First-principles data

Within r2SCAN with spin-orbit coupling, AgCuInGaTe4 (space group I-4) is found to have an energy gap at the r²SCAN level with spin–orbit interaction of 0.42 eV.